DFT results

compound & symmetry & case & theory & remark & result \\
\hline
YNbO4 & P2/c & holes & HSE06 with spin–orbit coupling & - & Seebeck coefficient α for a doping density of 1e+18/cm³ at 600 K 706 μV/K; Seebeck coefficient α for a doping density of 1e+19/cm³ at 600 K 508 μV/K; Seebeck coefficient α for a doping density of 1e+20/cm³ at 600 K 315 μV/K; Seebeck coefficient α for a doping density of 1e+21/cm³ at 600 K 159 μV/K \\
Sr$_{2}$Ca$_{2}$SbAsO & No. 107 & - & r²SCAN and r²SCAN+rVV10 & signs depend on the cell's orientation & ionic Pockels tensor component r$_{13}$^ion 1.96 pm/V; ionic Pockels tensor component r$_{33}$^ion 0.00 pm/V; ionic Pockels tensor component r$_{51}$^ion -0.20 pm/V \\
SnSiP$_{3}$ & No. 62 & hole carriers & r²SCAN with spin–orbit coupling & The undoped crystal's own electrons and holes change the coefficient by 10 μV/K or more up to 10²¹ per cm³ at 300 K, up to 10²¹ at 600 K and up to 10²¹ at 900 K, and the second set's often at heavier doping and lower temperature too. Those values, of which some even have their sign reversed, hang on the overlap, and on giving electrons and holes the same relaxation time. r2SCAN can close a real gap. HSE06 gives these bands no gap & Seebeck coefficient α for a doping density of 1e+18/cm³ at 600 K -2 μV/K; Seebeck coefficient α for a doping density of 1e+19/cm³ at 600 K -2 μV/K; Seebeck coefficient α for a doping density of 1e+20/cm³ at 600 K -2 μV/K; Seebeck coefficient α for a doping density of 1e+21/cm³ at 600 K -4 μV/K \\
InNbO$_{3}$ & No. 148 & hole carriers & r²SCAN with spin–orbit coupling & The undoped crystal's own electrons and holes change the coefficient by 10 μV/K or more up to 10¹⁸ per cm³ at 900 K, and the second set's often at heavier doping and lower temperature too. Those values hang on the gap, and on giving electrons and holes the same relaxation time. r2SCAN usually makes a gap too narrow. HSE06 gives these bands a gap of 1.53 eV & maximum PF/τ at 300 K 3.1 ×10¹⁰ W/(m K² s); maximum PF/τ at 600 K 8.5 ×10¹⁰ W/(m K² s); maximum PF/τ at 900 K 15 ×10¹⁰ W/(m K² s) \\
EuBe13 & Fm-3c & - & PBEsol & - & bulk resistivity at room temperature 18.0 μΩ cm \\
MgMo2O2(PO4)2 & P-1 & at 300 K & r²SCAN+U & - & third-order force as a percentage of the second-order force for classical thermal displacements 13; percent 4-phonon contribution to τ⁻¹ of heat-carrying phonons 14; wave-like tunneling share of κ$_{L}$ in percent 6 \\
DySBr & No. 59 & 300 K & r²SCAN+rVV10 & - & third-order force as a percentage of the second-order force for classical thermal displacements 19; percent 4-phonon contribution to τ⁻¹ of heat-carrying phonons 24; wave-like tunneling share of κ$_{L}$ in percent 2 \\
sodium cadmium sulfate & No. 15 & hole carriers & HSE06 with spin–orbit coupling & - & maximum PF/τ at 300 K 11 ×10¹⁰ W/(m K² s); maximum PF/τ at 600 K 15 ×10¹⁰ W/(m K² s); maximum PF/τ at 900 K 15 ×10¹⁰ W/(m K² s) \\